r2SCAN+rVV10 run on Al₁₆In₁₅MoSb₃₂ (No. 111) finished: energy of formation = -0.17 eV per atom
the study of a defect in HSE06 (with r2SCAN's lattice and size correction) run on Cu2ZnSiSe4 (Pmn21), interstitial H finished: defect's donor level by HSE06, below the conduction-band bottom = 1.02 eV, defect's acceptor level by HSE06, above the valence-band top = 0.72 eV, defect's deepest level by HSE06, from the nearer band edge = 0.72 eV, formation energy of interstitial H⁺ at the valence-band top, from H2 gas, by HSE06 = 1.31 eV
DFT (r2SCAN) run on V₆Sc₃C₈ (No. 167), interstitial He atom finished: binding energy of one added He atom = -1.18 eV, volume that one added He atom takes up = 4.1 Å³, change of the cell's net moment with one He atom added = 0.00 μB
hybrid DFT (HSE06) run on Mg₃CaSe₄ (No. 123) finished: calculated least direct gap = 2.66 eV, calculated band gap with spin-orbit coupling = 2.25 eV